Compound; Symmetry; Method; K0 [GPa]
MnIr5; Cmmm; MACE-MPA-0 (machine-learned potential); 325
YAuSe2; C2/m; PET-OMAD-S (machine-learned potential); 48
Y3Au2Si; P4/mmm; PET-MAD-S 1.6 (machine-learned potential); 76
Cu2P; Fm-3m; PET-OMAD-S (machine-learned potential); 127
AgAl2S3I; Cm; MACE-MPA-0+D3(BJ) (machine-learned potential); 45
Nb3W2V; P4/mmm; PBEsol; 226
zinc tantalate (ZnTa2O6); P42/mnm; SevenNet-0 (machine-learned potential); 182
Pd3Ni3CuAu2In3; P-1; PBEsol; 167